First-principles data

gaseous GeH3, name: germyl radical by ωB97X-D3(BJ) -> harmonic wavenumber (mode 1 of 6 in ascending order) 729 cm-1, harmonic wavenumber (mode 2 of 6 in ascending order) 874 cm-1, harmonic wavenumber (mode 3 of 6 in ascending order) 874 cm-1, harmonic wavenumber (mode 4 of 6 in ascending order) 2143 cm-1, harmonic wavenumber (mode 5 of 6 in ascending order) 2173 cm-1, harmonic wavenumber (mode 6 of 6 in ascending order) 2173 cm-1
amorphous In-Ga mixed oxide with a molar In-to-Ga ratio of 1:1, O atom (bonded to 3 In; 3.32 Å from the defect) at an O vacancy (charge 0; the missing O was bonded to 1 In and 2 Ga; nearest metals Ga at 1.5 Å, Ga at 1.6 Å, In at 2.3 Å, In at 3.5 Å and Ga at 3.6 Å) by HSE06 on r2SCAN geometries (remark: such values missed their lab check; a learned potential made the glass; includes a lasting rearrangement of the glass) -> quadrupole coupling C_Q of ¹⁷O 4.85 MHz